When Pd2Co (space group Immm) is calculated with r2SCAN, the L* is 86, the a* coordinate in CIELAB color space is -1, the CIELAB b* is 3 and the CIELAB chroma C* is 3. We ran r2SCAN on Ga3Ag4MgCa2 (space group P-4m2) and found that its L* is 90, its a* coordinate in CIELAB color space is -4, its CIELAB b* is 16 and its CIELAB chroma C* is 16. We ran r2SCAN on Cu3Mg9Sr (space group C2/m) and found that its L* is 91, its a* coordinate in CIELAB color space is -1, its CIELAB b* is 3 and its CIELAB chroma C* is 3. When Ir3Co (space group P6_3/mmc) is calculated with r2SCAN, the L* is 86, the a* coordinate in CIELAB color space is -1, the CIELAB b* is 3 and the CIELAB chroma C* is 3. We ran r2SCAN+rVV10 on GaRhCa2 (space group R3m) and found that its L* is 76, its a* coordinate in CIELAB color space is 5, its CIELAB b* is -4 and its CIELAB chroma C* is 7. We ran r2SCAN on ZrSi2 (space group Pnma) and found that its L* is 77, its a* coordinate in CIELAB color space is 0.00, its CIELAB b* is 1 and its CIELAB chroma C* is 1. When CoCu6O8 (space group Fm-3m) is calculated with r2SCAN+U, the L* is 54, the a* coordinate in CIELAB color space is -10, the CIELAB b* is -8 and the CIELAB chroma C* is 13. When SnPd5Mg6 (space group Immm) is calculated with r2SCAN, the L* is 86, the a* coordinate in CIELAB color space is 0.00, the CIELAB b* is 7 and the CIELAB chroma C* is 7. We ran r2SCAN+rVV10 on K9O2Br3F (space group P-3m1) and found that its L* is 16, its a* coordinate in CIELAB color space is -4, its CIELAB b* is -16 and its CIELAB chroma C* is 17. When Rh4MgY2Ge3 (space group P-4m2) is calculated with r2SCAN, the L* is 76, the a* coordinate in CIELAB color space is -2, the CIELAB b* is -2 and the CIELAB chroma C* is 3. We ran r2SCAN on Sc2AuZn16 (space group R3m) and found that its L* is 79, its a* coordinate in CIELAB color space is 1, its CIELAB b* is -4 and its CIELAB chroma C* is 4. When tetragonal erbium disilicide is calculated with r2SCAN, the L* is 83, the a* coordinate in CIELAB color space is -1, the CIELAB b* is 4 and the CIELAB chroma C* is 4. When CaHfZr2N4 (space group Imma) is calculated with r2SCAN, the L* is 70, the a* coordinate in CIELAB color space is 29, the CIELAB b* is 53 and the CIELAB chroma C* is 61. When Ba2MgPt2In3 (space group Cm) is calculated with r2SCAN, the L* is 75, the a* coordinate in CIELAB color space is 2, the CIELAB b* is -1 and the CIELAB chroma C* is 2. We ran r2SCAN on Al2GaCa (space group Pnma) and found that its L* is 79, its a* coordinate in CIELAB color space is -2, its CIELAB b* is -2 and its CIELAB chroma C* is 3. When IrSrO3 (space group R-3c) is calculated with r2SCAN, the L* is 63, the a* coordinate in CIELAB color space is 1, the CIELAB b* is 3 and the CIELAB chroma C* is 3.